compound; case; functional; remark; result
α-AlF3(01-12), five-coordinated site; ligand transfer F* + BBr3 → Br* + BFBr2, which hands Br to a top Al atom (originally bonded to 5 F), 1.92 nm² cell; rev-vdW-DF2//r2SCAN+rVV10; "r2SCAN+rVV10 missed its lab check on barriers; a lower path may exist"; "activation energy E_a, referenced to the adsorbed state 0.53 eV; ΔE_TS (relative to the separated reactants) -0.32 eV; energy barrier of the back reaction from the adsorbed products 0.72 eV"
H-terminated Si(111) except at the reaction site; reaction SiH3Cl(g) → SiH3* + Cl* (dissociative adsorption) at two neighbouring top atoms (bare Si and bare Si), 1.15 nm² cell; RPBE//r2SCAN+rVV10; r2SCAN+rVV10 missed its lab check on barriers; "E_a (relative to the adsorbed state) 0.16 eV; energy of the transition state above the separated reactants 0.32 eV; ΔE‡_rev 2.32 eV; overall energy barrier (largest rise from any state to a later one) 0.32 eV"